Relaxed structures from a DFT study of interstitial Ag at the 1/2⟨110⟩ edge dislocation in Ag (Fm-3m)

They can include metastable forms and reference structures, such as a clean host or a free molecule. Learned potentials proposed many of the starting structures, and made any amorphous part.

The defect in the perfect supercell (Ag289), relaxed in PBEsol with the first 48 atoms held:
289
Lattice="22.9323 0 0 11.4661 21.0646 0 0 0 9.93" pbc="T T T"
Ag 5.733 7.022 0
Ag 8.6 7.022 0
Ag 11.466 7.022 0
Ag 14.333 7.022 0
Ag 10.033 2.341 0.828
Ag 18.633 9.362 0.828
Ag 21.499 9.362 0.828
Ag 24.366 9.362 0.828
Ag 21.499 16.384 0.828
Ag 8.6 4.681 1.655
Ag 11.466 4.681 1.655
Ag 20.066 11.703 1.655
Ag 22.932 11.703 1.655
Ag 10.033 0 2.483
Ag 7.166 7.022 2.483
Ag 10.033 7.022 2.483
Ag 12.899 7.022 2.483
Ag 21.499 14.043 2.483
Ag 17.199 9.362 3.31
Ag 20.066 9.362 3.31
Ag 22.932 9.362 3.31
Ag 25.799 9.362 3.31
Ag 10.033 4.681 4.138
Ag 21.499 11.703 4.138
Ag 5.733 7.022 4.965
Ag 8.6 7.022 4.965
Ag 11.466 7.022 4.965
Ag 14.333 7.022 4.965
Ag 10.033 2.341 5.793
Ag 18.633 9.362 5.793
Ag 21.499 9.362 5.793
Ag 24.366 9.362 5.793
Ag 21.499 16.384 5.793
Ag 8.6 4.681 6.62
Ag 11.466 4.681 6.62
Ag 20.066 11.703 6.62
Ag 22.932 11.703 6.62
Ag 10.033 0 7.448
Ag 7.166 7.022 7.448
Ag 10.033 7.022 7.448
Ag 12.899 7.022 7.448
Ag 21.499 14.043 7.448
Ag 17.199 9.362 8.275
Ag 20.066 9.362 8.275
Ag 22.932 9.362 8.275
Ag 25.799 9.362 8.275
Ag 10.033 4.681 9.103
Ag 21.499 11.703 9.103
Ag 2.926 0.027 0.012
Ag 5.767 0.012 0.009
Ag 8.609 0.007 0.004
Ag 11.455 0.008 0.005
Ag 14.296 0.02 0.011
Ag 17.15 0.063 0.011
Ag 8.602 13.969 0.024
Ag 14.355 14.025 0.013
Ag 22.932 14.041 -0.001
Ag 28.67 14.043 0.003
Ag 23.071 0.319 0.181
Ag 7.18 2.348 0.833
Ag 4.336 2.36 0.838
Ag 12.888 2.352 0.832
Ag 15.745 2.368 0.832
Ag 18.617 2.355 0.806
Ag 21.454 2.421 0.813
Ag 7.161 9.348 0.839
Ag 10.033 9.343 0.84
Ag 12.905 9.35 0.834
Ag 15.766 9.364 0.831
Ag 27.234 9.371 0.83
Ag 15.794 16.381 0.82
Ag 18.647 16.38 0.823
Ag 24.359 16.382 0.823
Ag 27.228 16.389 0.82
Ag 30.124 16.392 0.82
Ag 1.526 2.489 0.859
Ag 12.942 16.37 0.851
Ag 10.17 16.07 1.062
Ag 11.405 18.733 1.519
Ag 20.045 4.719 1.635
Ag 22.932 4.727 1.635
Ag 2.903 4.739 1.671
Ag 5.747 4.692 1.66
Ag 14.325 4.692 1.657
Ag 17.188 4.697 1.652
Ag 8.592 11.662 1.678
Ag 11.475 11.664 1.671
Ag 14.335 11.698 1.664
Ag 17.204 11.7 1.655
Ag 25.797 11.705 1.651
Ag 28.665 11.707 1.663
Ag 14.412 18.732 1.659
Ag 17.246 18.728 1.664
Ag 20.079 18.726 1.659
Ag 22.919 18.724 1.659
Ag 25.756 18.729 1.667
Ag 28.591 18.746 1.684
Ag 31.367 18.831 1.949
Ag 1.496 0.018 2.514
Ag 4.336 0.014 2.498
Ag 7.184 0.009 2.493
Ag 12.879 0.009 2.491
Ag 15.723 0.022 2.491
Ag 21.493 0.03 2.466
Ag 18.563 0.077 2.465
Ag 4.312 7.043 2.488
Ag 15.762 7.028 2.483
Ag 18.625 7.033 2.478
Ag 21.495 7.049 2.464
Ag 24.367 7.037 2.478
Ag 12.893 14.037 2.496
Ag 15.778 14.034 2.482
Ag 18.641 14.039 2.479
Ag 24.362 14.041 2.476
Ag 27.228 14.046 2.471
Ag 30.104 14.043 2.493
Ag 10.033 13.903 2.6
Ag 8.605 2.345 3.315
Ag 11.46 2.346 3.313
Ag 2.897 2.357 3.331
Ag 5.751 2.35 3.323
Ag 14.316 2.354 3.317
Ag 17.177 2.373 3.312
Ag 20.049 2.375 3.273
Ag 22.946 2.359 3.256
Ag 8.597 9.347 3.323
Ag 11.47 9.346 3.32
Ag 5.736 9.37 3.317
Ag 14.334 9.359 3.313
Ag 14.376 16.363 3.311
Ag 17.224 16.377 3.303
Ag 20.075 16.38 3.307
Ag 22.929 16.38 3.305
Ag 25.788 16.38 3.299
Ag 28.655 16.391 3.29
Ag 11.518 16.389 3.4
Ag 31.528 16.363 3.357
Ag 12.963 18.721 3.998
Ag 4.313 4.688 4.146
Ag 7.174 4.686 4.143
Ag 12.893 4.687 4.14
Ag 15.758 4.693 4.138
Ag 18.629 4.696 4.13
Ag 21.498 4.739 4.085
Ag 24.366 4.684 4.123
Ag 12.903 11.688 4.145
Ag 15.775 11.691 4.137
Ag 18.639 11.697 4.135
Ag 24.358 11.698 4.132
Ag 27.219 11.696 4.129
Ag 15.809 18.722 4.135
Ag 18.655 18.725 4.138
Ag 21.499 18.724 4.138
Ag 24.344 18.723 4.138
Ag 27.189 18.727 4.141
Ag 32.965 18.724 4.138
Ag 10.035 11.645 4.19
Ag 7.166 11.7 4.152
Ag 30.035 18.727 4.277
Ag 22.936 0.021 4.918
Ag 28.635 14.026 4.944
Ag 31.48 21.06 4.876
Ag 5.744 0.004 4.976
Ag 8.603 0.004 4.97
Ag 11.457 0.004 4.969
Ag 14.308 0.007 4.973
Ag 17.156 0.021 4.964
Ag 17.198 7.025 4.962
Ag 20.063 7.038 4.955
Ag 22.935 7.037 4.952
Ag 25.796 7.014 4.958
Ag 8.586 14.024 5.019
Ag 11.483 14.009 5.002
Ag 14.356 14.011 4.963
Ag 17.216 14.03 4.958
Ag 20.072 14.038 4.962
Ag 22.927 14.039 4.96
Ag 25.781 14.033 4.952
Ag 14.343 21.057 4.985
Ag 21.5 2.481 5.675
Ag 1.427 2.34 5.782
Ag 4.303 2.337 5.804
Ag 7.17 2.343 5.8
Ag 12.891 2.345 5.797
Ag 15.754 2.35 5.793
Ag 18.639 2.347 5.779
Ag 7.165 9.347 5.797
Ag 10.037 9.335 5.811
Ag 27.22 9.341 5.787
Ag 12.907 9.35 5.797
Ag 15.77 9.356 5.792
Ag 12.969 16.307 5.811
Ag 10.039 16.353 5.809
Ag 15.81 16.362 5.784
Ag 18.653 16.375 5.784
Ag 24.348 16.375 5.783
Ag 27.196 16.37 5.777
Ag 30.036 16.366 5.761
Ag 11.631 18.618 6.326
Ag 2.867 4.677 6.612
Ag 5.735 4.679 6.624
Ag 14.328 4.684 6.62
Ag 17.197 4.686 6.611
Ag 20.058 4.72 6.604
Ag 22.939 4.722 6.597
Ag 28.629 11.645 6.604
Ag 8.6 11.656 6.64
Ag 11.487 11.665 6.64
Ag 14.345 11.687 6.623
Ag 17.207 11.692 6.618
Ag 25.785 11.693 6.615
Ag 14.407 18.702 6.591
Ag 17.243 18.719 6.608
Ag 20.079 18.724 6.616
Ag 22.919 18.723 6.616
Ag 25.752 18.721 6.612
Ag 28.586 18.717 6.616
Ag 31.593 18.716 6.756
Ag 21.362 0.315 7.214
Ag 18.59 0.014 7.425
Ag 4.298 7.012 7.445
Ag 15.766 7.02 7.444
Ag 18.627 7.034 7.441
Ag 21.499 7.041 7.435
Ag 24.371 7.036 7.436
Ag 30.006 13.895 7.417
Ag 15.787 14.016 7.443
Ag 18.644 14.032 7.444
Ag 24.352 14.036 7.443
Ag 27.196 14.024 7.437
Ag 7.173 0.002 7.452
Ag 12.885 0.004 7.453
Ag 15.738 0.004 7.456
Ag 10.078 13.963 7.462
Ag 12.915 14.028 7.47
Ag 12.875 21.056 7.455
Ag 15.77 21.059 7.455
Ag 31.393 16.064 8.094
Ag 2.862 2.341 8.273
Ag 5.734 2.34 8.279
Ag 8.6 2.343 8.276
Ag 11.46 2.344 8.277
Ag 14.321 2.347 8.277
Ag 17.177 2.359 8.262
Ag 20.019 2.42 8.284
Ag 22.93 2.414 8.251
Ag 5.725 9.345 8.278
Ag 8.596 9.341 8.288
Ag 11.472 9.344 8.286
Ag 14.341 9.351 8.276
Ag 14.382 16.321 8.264
Ag 17.235 16.364 8.264
Ag 20.077 16.376 8.271
Ag 22.922 16.378 8.272
Ag 25.765 16.372 8.266
Ag 28.606 16.357 8.263
Ag 11.412 16.468 8.333
Ag 10.851 19.474 8.603
Ag 4.302 4.681 9.103
Ag 7.168 4.682 9.102
Ag 12.895 4.685 9.102
Ag 15.756 4.691 9.099
Ag 18.612 4.714 9.097
Ag 21.495 4.726 9.082
Ag 24.376 4.723 9.085
Ag 7.156 11.661 9.12
Ag 10.037 11.657 9.123
Ag 12.921 11.67 9.108
Ag 15.776 11.694 9.106
Ag 18.637 11.699 9.103
Ag 24.364 11.701 9.102
Ag 27.23 11.702 9.102
Ag 13.224 18.643 9.133
Ag 15.915 18.718 9.096
Ag 18.688 18.723 9.102
Ag 21.499 18.724 9.103
Ag 24.311 18.726 9.104
Ag 27.083 18.731 9.109
Ag 29.774 18.806 9.072
Ag 32.147 17.974 9.601
Ag 17.192 7.034 9.929
Ag 20.06 7.041 9.919
Ag 22.936 7.043 9.917
Ag 25.807 7.039 9.927
Ag 11.512 13.964 9.922
Ag 17.211 14.037 9.929
Ag 20.072 14.04 9.929
Ag 25.798 14.043 9.926
Ag 31.586 20.981 9.872

The defect in the perfect supercell (Ag289), relaxed in PBEsol with the first 42 atoms held:
289
Lattice="22.9323 0 0 11.4661 21.0646 0 0 0 9.93" pbc="T T T"
Ag 8.6 7.022 0
Ag 11.466 7.022 0
Ag 20.066 14.043 0
Ag 22.932 14.043 0
Ag 7.166 9.362 0.828
Ag 12.899 9.362 0.828
Ag 27.232 9.362 0.828
Ag 21.499 16.384 0.828
Ag 8.6 4.681 1.655
Ag 17.199 11.703 1.655
Ag 20.066 11.703 1.655
Ag 22.932 11.703 1.655
Ag 7.166 7.022 2.483
Ag 10.033 7.022 2.483
Ag 21.499 14.043 2.483
Ag 5.733 9.362 3.31
Ag 14.333 9.362 3.31
Ag 10.033 4.681 4.138
Ag 18.633 11.703 4.138
Ag 21.499 11.703 4.138
Ag 24.366 11.703 4.138
Ag 8.6 7.022 4.965
Ag 11.466 7.022 4.965
Ag 20.066 14.043 4.965
Ag 22.932 14.043 4.965
Ag 7.166 9.362 5.793
Ag 12.899 9.362 5.793
Ag 27.232 9.362 5.793
Ag 21.499 16.384 5.793
Ag 8.6 4.681 6.62
Ag 17.199 11.703 6.62
Ag 20.066 11.703 6.62
Ag 22.932 11.703 6.62
Ag 7.166 7.022 7.448
Ag 10.033 7.022 7.448
Ag 21.499 14.043 7.448
Ag 5.733 9.362 8.275
Ag 14.333 9.362 8.275
Ag 10.033 4.681 9.103
Ag 18.633 11.703 9.103
Ag 21.499 11.703 9.103
Ag 24.366 11.703 9.103
Ag 5.734 7.021 0.004
Ag 14.328 7.024 0
Ag 8.6 13.99 0.022
Ag 11.486 13.999 0.022
Ag 14.344 14.025 0.003
Ag 31.591 21.052 0.138
Ag 21.363 2.651 0.598
Ag 1.405 2.328 0.834
Ag 4.302 2.334 0.833
Ag 7.17 2.342 0.833
Ag 10.028 2.343 0.833
Ag 12.882 2.344 0.835
Ag 15.736 2.342 0.837
Ag 18.59 2.353 0.805
Ag 10.033 9.345 0.837
Ag 15.766 9.359 0.824
Ag 18.627 9.375 0.821
Ag 21.499 9.381 0.815
Ag 24.371 9.377 0.817
Ag 30.008 16.233 0.797
Ag 10.077 16.298 0.844
Ag 12.913 16.366 0.85
Ag 15.786 16.355 0.822
Ag 18.643 16.372 0.822
Ag 24.353 16.375 0.821
Ag 27.198 16.364 0.817
Ag 31.397 18.403 1.478
Ag 17.177 4.698 1.643
Ag 22.928 4.753 1.631
Ag 14.381 18.659 1.643
Ag 17.235 18.703 1.641
Ag 20.078 18.716 1.646
Ag 22.923 18.717 1.647
Ag 25.766 18.711 1.645
Ag 28.608 18.695 1.644
Ag 2.86 4.68 1.651
Ag 5.733 4.681 1.657
Ag 11.46 4.685 1.658
Ag 14.321 4.686 1.657
Ag 20.018 4.758 1.665
Ag 8.598 11.673 1.671
Ag 11.471 11.675 1.669
Ag 14.34 11.689 1.656
Ag 25.799 11.707 1.656
Ag 28.659 11.687 1.659
Ag 11.411 18.805 1.713
Ag 22.314 0.736 1.978
Ag 10.032 -0.001 2.482
Ag 12.842 0.001 2.483
Ag 15.614 0.006 2.491
Ag 18.305 0.08 2.453
Ag 4.3 7.023 2.482
Ag 12.897 7.023 2.482
Ag 15.757 7.03 2.479
Ag 18.611 7.053 2.477
Ag 21.494 7.065 2.462
Ag 24.373 7.061 2.465
Ag 10.037 13.991 2.505
Ag 12.919 14.006 2.488
Ag 15.775 14.033 2.486
Ag 18.637 14.039 2.483
Ag 24.364 14.043 2.482
Ag 27.232 14.042 2.482
Ag 30.09 13.998 2.501
Ag 13.224 20.982 2.512
Ag 15.915 21.056 2.474
Ag 18.687 21.062 2.48
Ag 32.14 20.314 2.991
Ag 8.608 2.346 3.316
Ag 11.452 2.348 3.318
Ag 20.118 2.253 3.254
Ag 2.923 2.366 3.32
Ag 5.765 2.351 3.318
Ag 14.295 2.36 3.323
Ag 17.148 2.402 3.322
Ag 8.598 9.349 3.316
Ag 11.467 9.35 3.316
Ag 17.192 9.374 3.309
Ag 20.06 9.381 3.299
Ag 22.934 9.383 3.297
Ag 25.804 9.377 3.305
Ag 11.512 16.299 3.302
Ag 31.534 16.305 3.335
Ag 14.354 16.363 3.322
Ag 17.211 16.376 3.307
Ag 20.071 16.379 3.308
Ag 22.933 16.38 3.308
Ag 25.799 16.383 3.305
Ag 28.671 16.38 3.313
Ag 23.064 2.651 3.484
Ag 4.333 4.697 4.146
Ag 7.178 4.687 4.141
Ag 12.888 4.692 4.144
Ag 15.745 4.707 4.143
Ag 18.617 4.694 4.117
Ag 21.453 4.758 4.123
Ag 7.162 11.684 4.15
Ag 12.904 11.686 4.145
Ag 15.766 11.704 4.141
Ag 27.234 11.707 4.141
Ag 15.794 18.719 4.128
Ag 18.648 18.719 4.129
Ag 21.503 18.72 4.13
Ag 24.36 18.722 4.13
Ag 27.228 18.728 4.13
Ag 30.122 18.729 4.133
Ag 24.452 4.821 4.166
Ag 10.032 11.673 4.154
Ag 12.941 18.708 4.16
Ag 10.17 18.403 4.37
Ag 22.869 0.005 4.829
Ag 20.045 7.058 4.945
Ag 22.93 7.065 4.944
Ag 2.946 0.005 4.967
Ag 5.78 0.002 4.971
Ag 8.614 0 4.967
Ag 11.451 0.001 4.969
Ag 14.287 0.005 4.978
Ag 17.123 0.021 4.996
Ag 5.745 7.027 4.968
Ag 14.325 7.032 4.967
Ag 17.188 7.037 4.963
Ag 25.829 7.07 4.977
Ag 8.593 13.996 4.99
Ag 11.473 13.998 4.983
Ag 14.334 14.037 4.973
Ag 17.203 14.039 4.965
Ag 25.798 14.044 4.96
Ag 28.665 14.043 4.973
Ag 19.896 0.107 5.266
Ag 7.18 2.347 5.802
Ag 10.029 2.345 5.801
Ag 12.876 2.349 5.804
Ag 1.491 2.355 5.82
Ag 4.332 2.351 5.806
Ag 15.72 2.361 5.802
Ag 18.56 2.418 5.777
Ag 21.492 2.369 5.777
Ag 10.032 9.349 5.799
Ag 15.762 9.368 5.793
Ag 18.625 9.374 5.789
Ag 21.494 9.389 5.774
Ag 24.364 9.375 5.788
Ag 12.892 16.374 5.806
Ag 15.777 16.373 5.791
Ag 18.64 16.378 5.787
Ag 24.363 16.38 5.784
Ag 27.23 16.385 5.781
Ag 30.105 16.379 5.804
Ag 10.032 16.237 5.911
Ag 2.893 4.694 6.639
Ag 5.746 4.686 6.631
Ag 11.458 4.687 6.625
Ag 14.315 4.693 6.628
Ag 17.176 4.712 6.623
Ag 20.048 4.714 6.584
Ag 22.944 4.698 6.567
Ag 8.597 11.679 6.637
Ag 11.468 11.679 6.634
Ag 14.334 11.698 6.624
Ag 25.796 11.701 6.617
Ag 28.664 11.702 6.625
Ag 14.376 18.701 6.62
Ag 17.224 18.716 6.61
Ag 20.075 18.72 6.611
Ag 22.931 18.72 6.61
Ag 25.789 18.719 6.608
Ag 28.656 18.729 6.602
Ag 11.517 18.726 6.709
Ag 31.528 18.7 6.667
Ag 12.963 21.059 7.304
Ag 7.188 0 7.446
Ag 10.032 -0.001 7.447
Ag 12.876 -0.002 7.448
Ag 12.895 7.024 7.449
Ag 15.758 7.032 7.448
Ag 18.629 7.035 7.44
Ag 24.364 7.023 7.433
Ag 21.497 7.078 7.396
Ag 15.774 14.03 7.447
Ag 18.638 14.037 7.445
Ag 24.359 14.038 7.441
Ag 27.22 14.034 7.438
Ag 15.808 21.06 7.443
Ag 32.964 21.061 7.449
Ag 15.721 0.001 7.451
Ag 4.309 7.024 7.456
Ag 10.034 13.978 7.503
Ag 12.902 14.025 7.456
Ag 30.098 14.034 7.463
Ag 18.566 0 7.592
Ag 20.013 2.333 8.188
Ag 22.935 2.359 8.228
Ag 2.874 2.331 8.293
Ag 5.742 2.344 8.285
Ag 8.6 2.344 8.283
Ag 11.455 2.343 8.283
Ag 14.307 2.346 8.285
Ag 17.154 2.36 8.275
Ag 8.599 9.348 8.28
Ag 11.468 9.35 8.28
Ag 17.198 9.365 8.272
Ag 20.062 9.379 8.265
Ag 22.934 9.378 8.262
Ag 25.796 9.355 8.269
Ag 11.482 16.345 8.313
Ag 14.354 16.349 8.273
Ag 17.215 16.369 8.267
Ag 20.071 16.377 8.27
Ag 22.928 16.377 8.269
Ag 25.783 16.373 8.261
Ag 28.636 16.364 8.255
Ag 31.519 16.359 8.33
Ag 21.498 4.819 8.987
Ag 4.302 4.677 9.113
Ag 7.169 4.684 9.109
Ag 12.89 4.685 9.107
Ag 15.754 4.689 9.104
Ag 18.639 4.686 9.09
Ag 24.359 4.68 9.092
Ag 7.165 11.683 9.107
Ag 10.037 11.663 9.126
Ag 12.906 11.687 9.107
Ag 15.77 11.695 9.102
Ag 27.219 11.682 9.096
Ag 12.97 18.643 9.119
Ag 15.81 18.701 9.093
Ag 18.654 18.714 9.091
Ag 21.501 18.718 9.091
Ag 24.349 18.714 9.09
Ag 27.197 18.709 9.087
Ag 30.038 18.703 9.074
Ag 32.971 18.69 9.119
Ag 11.634 20.954 9.631
Ag 8.613 -0.002 9.924
Ag 17.197 7.025 9.921
Ag 25.8 7.019 9.923
Ag 20.057 7.059 9.914
Ag 22.939 7.062 9.907
Ag 17.207 14.032 9.927
Ag 25.785 14.034 9.924
Ag 28.63 13.984 9.914
Ag 14.408 21.04 9.899
Ag 17.243 21.058 9.916
Ag 22.916 21.062 9.926
Ag 25.75 21.06 9.922
Ag 28.583 21.055 9.928

The defect in the perfect supercell (Ag289), relaxed in PBEsol with the first 42 atoms held:
289
Lattice="22.9323 0 0 11.4661 21.0646 0 0 0 9.93" pbc="T T T"
Ag 5.733 7.022 0
Ag 8.6 7.022 0
Ag 11.466 7.022 0
Ag 7.166 2.341 0.828
Ag 15.766 9.362 0.828
Ag 21.499 9.362 0.828
Ag 18.633 16.384 0.828
Ag 5.733 4.681 1.655
Ag 8.6 4.681 1.655
Ag 17.199 11.703 1.655
Ag 20.066 11.703 1.655
Ag 4.3 7.022 2.483
Ag 7.166 7.022 2.483
Ag 10.033 7.022 2.483
Ag 18.633 14.043 2.483
Ag 14.333 9.362 3.31
Ag 17.199 9.362 3.31
Ag 20.066 9.362 3.31
Ag 22.932 9.362 3.31
Ag 7.166 4.681 4.138
Ag 18.633 11.703 4.138
Ag 5.733 7.022 4.965
Ag 8.6 7.022 4.965
Ag 11.466 7.022 4.965
Ag 7.166 2.341 5.793
Ag 15.766 9.362 5.793
Ag 21.499 9.362 5.793
Ag 18.633 16.384 5.793
Ag 5.733 4.681 6.62
Ag 8.6 4.681 6.62
Ag 17.199 11.703 6.62
Ag 20.066 11.703 6.62
Ag 4.3 7.022 7.448
Ag 7.166 7.022 7.448
Ag 10.033 7.022 7.448
Ag 18.633 14.043 7.448
Ag 14.333 9.362 8.275
Ag 17.199 9.362 8.275
Ag 20.066 9.362 8.275
Ag 22.932 9.362 8.275
Ag 7.166 4.681 9.103
Ag 18.633 11.703 9.103
Ag 2.876 0.004 0.015
Ag 5.734 0.005 0.011
Ag 8.59 0.004 0.01
Ag 11.441 0.007 0.011
Ag 14.289 0.021 0
Ag 25.802 7.018 0.003
Ag 8.617 14.009 0.038
Ag 11.489 14.012 0
Ag 11.476 21.058 0.023
Ag 28.652 14.025 0.055
Ag 18.633 2.484 0.71
Ag 1.436 2.337 0.842
Ag 4.303 2.343 0.838
Ag 10.025 2.346 0.834
Ag 15.773 2.348 0.815
Ag 21.492 2.341 0.818
Ag 12.888 2.35 0.829
Ag 7.171 9.335 0.847
Ag 24.354 9.34 0.823
Ag 27.231 9.347 0.833
Ag 10.04 9.351 0.833
Ag 12.904 9.356 0.827
Ag 18.633 9.374 0.825
Ag 10.103 16.308 0.847
Ag 12.943 16.363 0.821
Ag 15.787 16.375 0.821
Ag 21.482 16.375 0.819
Ag 24.33 16.371 0.813
Ag 27.169 16.367 0.796
Ag 30.104 16.354 0.845
Ag 31.695 18.619 1.365
Ag 14.33 4.686 1.647
Ag 17.191 4.722 1.638
Ag 20.072 4.724 1.633
Ag 22.932 4.677 1.649
Ag 25.762 11.644 1.64
Ag 11.54 18.703 1.628
Ag 14.376 18.719 1.646
Ag 22.885 18.721 1.65
Ag 2.868 4.678 1.661
Ag 11.462 4.685 1.655
Ag 8.621 11.665 1.676
Ag 11.478 11.687 1.659
Ag 14.341 11.692 1.653
Ag 22.919 11.693 1.65
Ag 28.666 11.657 1.676
Ag 17.212 18.725 1.655
Ag 20.051 18.724 1.655
Ag 25.72 18.717 1.653
Ag 28.726 18.717 1.793
Ag 18.495 0.317 2.249
Ag 4.304 0.002 2.492
Ag 7.162 0.005 2.491
Ag 10.017 0.004 2.492
Ag 12.871 0.004 2.493
Ag 15.723 0.015 2.461
Ag 12.899 7.02 2.479
Ag 15.76 7.035 2.476
Ag 18.632 7.045 2.468
Ag 21.504 7.036 2.472
Ag 24.364 7.012 2.481
Ag 27.139 13.895 2.452
Ag 10.048 14.029 2.506
Ag 12.921 14.016 2.479
Ag 15.777 14.033 2.479
Ag 21.486 14.036 2.478
Ag 24.33 14.025 2.473
Ag 30.144 13.963 2.498
Ag 12.902 21.059 2.493
Ag 32.94 21.058 2.492
Ag 28.526 16.065 3.13
Ag 2.866 2.34 3.317
Ag 5.732 2.344 3.313
Ag 8.594 2.345 3.313
Ag 11.454 2.347 3.313
Ag 22.926 2.341 3.31
Ag 14.31 2.36 3.298
Ag 17.153 2.422 3.319
Ag 20.063 2.416 3.288
Ag 5.73 9.341 3.324
Ag 8.606 9.344 3.322
Ag 25.79 9.344 3.315
Ag 11.474 9.351 3.312
Ag 11.516 16.321 3.301
Ag 14.37 16.364 3.301
Ag 17.212 16.376 3.307
Ag 20.056 16.378 3.308
Ag 22.898 16.372 3.302
Ag 25.739 16.357 3.299
Ag 31.477 16.467 3.369
Ag 30.917 19.48 3.643
Ag 4.301 4.682 4.138
Ag 10.029 4.685 4.137
Ag 12.889 4.691 4.134
Ag 15.745 4.715 4.132
Ag 18.628 4.73 4.117
Ag 21.508 4.725 4.122
Ag 24.366 4.681 4.14
Ag 10.054 11.671 4.144
Ag 12.91 11.694 4.142
Ag 15.771 11.699 4.138
Ag 21.498 11.702 4.138
Ag 24.364 11.702 4.138
Ag 13.048 18.718 4.134
Ag 15.821 18.723 4.14
Ag 18.633 18.725 4.141
Ag 21.444 18.727 4.142
Ag 24.217 18.731 4.147
Ag 26.909 18.806 4.11
Ag 7.171 11.658 4.159
Ag 27.222 11.661 4.156
Ag 10.357 18.643 4.169
Ag 29.283 17.974 4.636
Ag 28.72 20.984 4.908
Ag 0.059 0.027 4.98
Ag 2.9 0.012 4.978
Ag 5.742 0.007 4.975
Ag 8.587 0.009 4.975
Ag 11.43 0.021 4.979
Ag 14.283 0.063 4.977
Ag 14.325 7.034 4.964
Ag 17.194 7.044 4.954
Ag 20.067 7.047 4.953
Ag 22.94 7.039 4.963
Ag 25.798 7.018 4.966
Ag 8.646 13.965 4.958
Ag 11.489 14.025 4.98
Ag 14.345 14.037 4.965
Ag 17.205 14.04 4.964
Ag 20.066 14.042 4.965
Ag 22.931 14.044 4.962
Ag 25.804 14.043 4.968
Ag 28.668 13.97 4.99
Ag 20.205 0.323 5.15
Ag 4.312 2.348 5.8
Ag 1.469 2.359 5.806
Ag 10.022 2.352 5.798
Ag 12.879 2.368 5.799
Ag 15.751 2.356 5.771
Ag 18.587 2.424 5.778
Ag 21.592 2.492 5.826
Ag 7.166 9.343 5.806
Ag 27.226 9.347 5.804
Ag 10.038 9.35 5.8
Ag 12.9 9.365 5.796
Ag 18.632 9.379 5.788
Ag 24.368 9.371 5.796
Ag 10.075 16.37 5.817
Ag 12.928 16.381 5.787
Ag 15.781 16.381 5.789
Ag 21.492 16.383 5.79
Ag 24.361 16.389 5.787
Ag 27.258 16.393 5.785
Ag 30.236 16.07 6.029
Ag 31.472 18.734 6.486
Ag 2.88 4.69 6.628
Ag 11.458 4.692 6.623
Ag 14.321 4.697 6.617
Ag 17.178 4.721 6.6
Ag 20.065 4.73 6.6
Ag 22.969 4.74 6.638
Ag 8.608 11.664 6.637
Ag 11.469 11.699 6.63
Ag 14.337 11.7 6.621
Ag 22.931 11.704 6.617
Ag 25.799 11.707 6.629
Ag 28.658 11.662 6.643
Ag 11.545 18.732 6.626
Ag 14.38 18.728 6.631
Ag 17.214 18.727 6.628
Ag 20.052 18.727 6.628
Ag 22.889 18.73 6.635
Ag 25.725 18.747 6.651
Ag 28.502 18.831 6.914
Ag 18.626 0.032 7.433
Ag 15.696 0.077 7.431
Ag 12.895 7.028 7.448
Ag 15.758 7.034 7.444
Ag 21.501 7.038 7.444
Ag 18.628 7.054 7.426
Ag 12.912 14.034 7.448
Ag 15.775 14.039 7.444
Ag 21.496 14.041 7.441
Ag 24.362 14.046 7.437
Ag 1.468 0.013 7.466
Ag 4.316 0.009 7.462
Ag 7.164 0.007 7.46
Ag 10.011 0.01 7.46
Ag 12.855 0.022 7.458
Ag 21.562 0.018 7.482
Ag 24.379 7.043 7.455
Ag 10.027 14.037 7.462
Ag 27.238 14.044 7.459
Ag 30.099 13.903 7.566
Ag 17.182 2.377 8.239
Ag 20.079 2.361 8.222
Ag 2.883 2.35 8.291
Ag 5.737 2.347 8.282
Ag 8.594 2.347 8.28
Ag 11.45 2.354 8.283
Ag 14.31 2.373 8.277
Ag 22.962 2.358 8.298
Ag 5.731 9.347 8.289
Ag 8.603 9.346 8.286
Ag 11.468 9.359 8.279
Ag 25.802 9.369 8.284
Ag 11.51 16.363 8.278
Ag 14.358 16.377 8.269
Ag 17.209 16.381 8.272
Ag 20.063 16.381 8.271
Ag 22.921 16.38 8.266
Ag 25.789 16.392 8.256
Ag 28.661 16.364 8.323
Ag 31.584 16.39 8.367
Ag 18.631 4.742 9.049
Ag 33.028 18.722 8.966
Ag 4.307 4.685 9.109
Ag 10.027 4.687 9.105
Ag 12.891 4.693 9.103
Ag 15.763 4.697 9.095
Ag 21.499 4.685 9.089
Ag 24.378 4.688 9.113
Ag 10.037 11.689 9.111
Ag 12.908 11.691 9.103
Ag 15.772 11.697 9.101
Ag 21.492 11.698 9.098
Ag 24.353 11.695 9.095
Ag 27.232 11.7 9.118
Ag 12.942 18.722 9.102
Ag 15.788 18.725 9.106
Ag 18.632 18.726 9.106
Ag 21.477 18.724 9.106
Ag 24.323 18.727 9.108
Ag 30.099 18.725 9.104
Ag 7.168 11.645 9.156
Ag 27.169 18.728 9.243
Ag 28.613 21.061 9.841
Ag 20.069 0.021 9.885
Ag 14.331 7.025 9.927
Ag 17.197 7.041 9.92
Ag 20.067 7.04 9.917
Ag 22.93 7.014 9.924
Ag 14.35 14.03 9.925
Ag 17.206 14.039 9.927
Ag 20.061 14.039 9.926
Ag 22.915 14.034 9.918
Ag 25.769 14.027 9.91
